DFT results

## Cu2ZnGeS4 (space group Ama2), +0.75% biaxial strain in the (100) plane
DFT-r2SCAN results
mean atomic volume: 19.0 Å³/atom

## face-centered cubic nickel, under biaxial strain of +0.5% in the (110) plane
PBEsol+SOC results
density of states within about 0.2 eV of the Fermi energy: 1.684 states/eV per atom
maximum local spin moment: 0.607 μ_B
maximum absolute site-resolved orbital moment m_orb: 0.045 μ_B
observed: unstrained Ni (fcc, Fm-3m): ordered moment 0.6 μB (for Ni, 0 K, neutron diffraction)

## TiPd2Al (space group P63/mmc, no. 194)
PET-OMAD-S (machine-learned potential) results
mean atomic volume: 15.6 Å³/atom

## Ce2STeH2 (space group P-3m1)
SevenNet-l3i5 (machine-learned potential) results
lowest zone-center optical phonon frequency (negative if imaginary): 77.99 cm-1

## NaInCr2O8 (space group C2/m), on the lattice of NaGaCr2O8
DFT-r2SCAN results
computed smallest valence-to-conduction band gap at the same k-point: 2.498 eV

## Ge9Sn (space group I-4, no. 82)
DFT-r2SCAN results
mean atomic volume: 24.0 Å³/atom

## Au5Zn4Sn (space group P4/mmm)
DFT-r2SCAN results
remark: doubtful
density of states within about 0.2 eV of the Fermi energy: 0.264 states/eV per atom

## AlGa4NAs4 (space group R3m, no. 160)
rMS-RPBEl results
remark: doubtful: it includes the strain energy of another functional's geometry
heat of formation: -0.23 eV/atom

## RbLi3Ga4H4 (space group Pm, no. 6)
DFT-PBEsol results
mean atomic volume: 18.1 Å³/atom

## Al4Si3GeO14 (space group R-3m, no. 166)
DFT-PBEsol results
mean atomic volume: 8.7 Å³/atom

## Al2SeS (space group P2/m, no. 10)
DFT-PBEsol results
lowest zone-center optical phonon frequency (negative if imaginary): 57.73 cm-1

## CuCd2ScTe4 (space group I-42m, no. 121)
DFT-HSE06 results
heat of formation: -0.70 eV/atom

## Fe3Pt2Pd3 (space group P-4m2, no. 115)
DFT-PBEsol results
density of states within about 0.2 eV of the Fermi energy: 0.922 states/eV per atom
spin polarisation in the vicinity of the Fermi level: -48.19 %
maximum local spin moment: 3.013 μ_B

## LaAg5Se4 (space group C2/m, no. 12)
PET-OMAD-S (machine-learned potential) results
heat of formation: -0.48 eV/atom

## TiMo2TaSi4 (space group Pmm2), -2.4% biaxial strain in the (100) plane
LAK results
remark: doubtful
density of states within about 0.2 eV of the Fermi energy: 0.421 states/eV per atom

## In3TiSn2N2 (space group P3m1)
DFT-r2SCAN results
mean atomic volume: 19.7 Å³/atom